First-principles data

Q: What does HSE06@PBE give for the (001) surface plane of cotunnite-type BaI₂ (5.4-Å-thick slab)?
A: The calculated energy band gap is 5.20 eV.

Task: estimate the PBE+D2 result for VMoCo₂Ni₂ (space group C2).
Answer: calculated energy band gap 0.00 eV

Q: What does HSE06@PBE give for InGaAlAs₃ (space group Imm2)?
A: The calculated energy band gap is 1.25 eV.

Q: What does PBEsol+D3(BJ) give for the (111) surface of antifluorite Mg2Ge (space group Fm-3m) (3.7 Å film)?
A: The calculated energy band gap is 0.57 eV.
Measurements on bulk Mg2Ge (cubic, Fm-3m) find a band gap of 0.55 eV.

Task: estimate the r2SCAN+D4 result for zinc-blende InP (space group F-43m).
Answer: calculated energy band gap 1.10 eV
Experiment gives it a band gap of 1.42 eV (zincblende, 0 K).

Q: What does HSE06+D3(BJ) give for the (010) surface of CdHg2Te3 (space group Imm2) (20.7 Å film)?
A: The calculated energy band gap is 0.99 eV.

Q: What does PBEsol+D3 give for the (001) surface plane of ordered Ge₀.₅Si₀.₅O₂ (space group P2₁) (14.1-Å-thick slab)?
A: The calculated energy band gap is 2.98 eV.

Task: estimate the DFT (LDA) result for the (11-20) surface plane of Li₂Si (space group R-3m) (6.5-Å-thick slab).
Answer: calculated energy band gap 0.00 eV